First-principles data

When Ba2HfSe4 (space group I4/mmm) is calculated with r²SCAN, the modulus of rigidity is 27 GPa and the Young's modulus of elasticity is 68 GPa.

When Fe2TaIn (space group Fm-3m) (spin polarization neglected) is calculated with r²SCAN, the modulus of rigidity is 130 GPa and the Young's modulus of elasticity is 325 GPa.